First-principles data

* Ca₂RhZn [P2₁/m]: r2SCAN Ca-3d N(E_F) per eV per Ca atom 0.23, Rh-4d N(E_F) per eV per Rh atom 0.27, Zn-3d N(E_F) per eV per Zn atom 0.005
* La₃ScAl₈ [P3m1]: r2SCAN La-5d N(E_F) per eV per La atom 0.86, La-4f N(E_F) per eV per La atom 0.10, Sc-3d N(E_F) per eV per Sc atom 1.30, Al-3p N(E_F) per eV per Al atom 0.33
* TiNi2Au [Pmmn]: r2SCAN Ti-3d N(E_F) per eV per Ti atom 0.80, Ni-3d N(E_F) per eV per Ni atom 0.43, Au-5d N(E_F) per eV per Au atom 0.13
* Mn₂Fe₃Ga₃ [Pmmm]: r2SCAN Mn-3d N(E_F) per eV per Mn atom 0.64, Fe-3d N(E_F) per eV per Fe atom 0.58, Ga-4s N(E_F) per eV per Ga atom 0.034, Ga-4p N(E_F) per eV per Ga atom 0.23
* Y₂AgIn₂ [Amm2]: r2SCAN Y-4d N(E_F) per eV per Y atom 1.18, Ag-4d N(E_F) per eV per Ag atom 0.059, In-5s N(E_F) per eV per In atom 0.026, In-5p N(E_F) per eV per In atom 0.37
* La₈AsP₃Te₄ [R3̄m]: r2SCAN+rVV10 La-5d N(E_F) per eV per La atom 0.68, La-4f N(E_F) per eV per La atom 0.092, As-4s N(E_F) per eV per As atom 0.002, As-4p N(E_F) per eV per As atom 0.065, P-3p N(E_F) per eV per P atom 0.056, Te-5s N(E_F) per eV per Te atom 0.002
* NiAu14Sn [Amm2]: r2SCAN Ni-3d N(E_F) per eV per Ni atom 1.03, Au-5d N(E_F) per eV per Au atom 0.099, Sn-5s N(E_F) per eV per Sn atom 0.096, Sn-5p N(E_F) per eV per Sn atom 0.52
* SrYB₁₂ [P4/mmm]: r2SCAN Sr-4d N(E_F) per eV per Sr atom 0.087, Y-4d N(E_F) per eV per Y atom 0.38, B-2p N(E_F) per eV per B atom 0.039
* Ni₉GaSi₂ [P4/mmm]: r2SCAN Ni-3d N(E_F) per eV per Ni atom 0.77, Ga-4s N(E_F) per eV per Ga atom 0.038, Ga-4p N(E_F) per eV per Ga atom 0.049, Si-3p N(E_F) per eV per Si atom 0.063
* Ba2Mg4AgSn3 [P-4m2]: r2SCAN Ba-5d N(E_F) per eV per Ba atom 0.68, Ag-4d N(E_F) per eV per Ag atom 0.018, Sn-5s N(E_F) per eV per Sn atom 0.013, Sn-5p N(E_F) per eV per Sn atom 0.37
* La3Pd4Ga2 [C2/m]: r2SCAN La-5d N(E_F) per eV per La atom 0.78, La-4f N(E_F) per eV per La atom 0.082, Pd-4d N(E_F) per eV per Pd atom 0.21, Ga-4s N(E_F) per eV per Ga atom 0.041, Ga-4p N(E_F) per eV per Ga atom 0.60
* Ni3Ir2B2 [C2/m]: r2SCAN Ni-3d N(E_F) per eV per Ni atom 0.85, Ir-5d N(E_F) per eV per Ir atom 1.19, B-2p N(E_F) per eV per B atom 0.12